First-principles data

Pt3Cd4 (C2/m), -1% biaxial strain in the (001) plane | PBE | mean atomic volume: 21 Å³ per atom